Task: estimate the DFT-HSE06 result for Sr2ScIn3O8 (R-3m).
Answer: ρ 5.528 g/cm³, nearest-neighbor distance averaged over all atoms 2.194 Å, unit-cell parameter a 6.680 Å, c lattice constant 16.15 Å and average of the 6 shortest interatomic distances from the Sc site 2.152 Å

Task: estimate the DFT-HSE06 result for Ag2CdSiS3Te (P1).
Answer: volume per atom 25 A^3/atom

Q: What does PET-OMAD-S (machine-learned potential) give for Pd5CdSb (P4/mmm)?
A: The wavenumber of the lowest-lying optical phonon at the Brillouin zone centre (negative if imaginary) is 93.39 cm-1.

Q: What does DFT-PBEsol give for UMn2Ge2 (I4/mmm) (+3.6% biaxial strain in the (001) plane)?
A: The max. atomic spin moment m_s is 1.750 Bohr magnetons and the half-trace of the in-plane stress tensor (compression negative) is 7.115 GPa.

Task: estimate the DFT (LDA) result for MgTlAlTe4 (I-4).
Answer: C44 20.84 GPa, Poisson's ratio (Voigt–Reuss–Hill average) 0.298, polycrystalline longitudinal elastic wave velocity v_l 3.103 km s⁻¹, polycrystalline shear wave velocity 1.664 km s⁻¹ and Debye temperature from elastic constants 173.6 K

Task: estimate the PET-OMAD-S (machine-learned potential) result for Sn4Cd2S3Se3 (C2/m) (at 6 GPa).
Answer: volume per atom 22 A^3/atom

Q: What does SCAN+rVV10 give for Nb2MoReSe8 (P3m1) (-1% biaxial strain in the (0001) plane)?
A: The near-Fermi-level density of states (DOS, window half-width ≈ 0.4 eV) is 0.505 states/eV per atom, the strain energy per atom is 3.161 meV per atom and the half-trace of the in-plane stress tensor (compression negative) is -2.182 GPa.

Q: What does PBEsol+SOC give for Zr4RhCo3 (P4/mmm)?
A: The near-Fermi-level density of states (DOS, window half-width ≈ 0.2 eV) is 1.079 states/eV per atom.